Calculated properties

Crystal	Symmetry	Case	Theory	Remark	Result
strontium lutetium oxide (SrLu₂O₄)	#62	Lu self-interstitial (Luᵢ)	HSE06 hybrid DFT	-	transition level ε(+3/+1) measured from the VBM 4.44 eV; transition level ε(+3/+1) measured down from the CBM 0.86 eV; transition level ε(+1/0) measured from the VBM 4.66 eV; transition level ε(+1/0) measured down from the CBM 0.64 eV
Ba₂BiInS₅	#36	Ba monovacancy (VBa), site 4a at 0 0.13 0.37	HSE06 hybrid DFT	further charges may be stable	transition level ε(+2/-2) measured from the VBM 0.79 eV; transition level ε(+2/-2) measured down from the CBM 1.49 eV